Calculated properties

- Fe-Co-Al compound Fe₄CoAl₂ [R3̄m, #166], (101̄7) surface: r2SCAN meta-GGA E_vac − EF 4.71 eV
- Ni₃IrSi₄ (nickel iridium silicide) [P2₁/m, #11], (210) surface, NSP calculation: RPBE surface energy 1.60 J m⁻²